With HSE06 with spin-orbit coupling, we obtain for orthorhombic SiSe (#63) a narrowing of HSE06's band gap by spin-orbit coupling of 0.00 eV.